DFT results

LAK on r2SCAN geometries predicts that a Zn atom (bonded to 4 O; 3.09 Å from the defect) at interstitial H (charge +1; as a hydroxyl; nearest metals Ga at 2.5 Å, Zn at 2.6 Å, Zn at 2.7 Å, In at 2.7 Å and Zn at 3.1 Å) in InGaZnO4 with an amorphous structure (remark: such values missed their lab check; a learned potential made the glass) has a C_Q(⁶⁷Zn) of 17.5 MHz.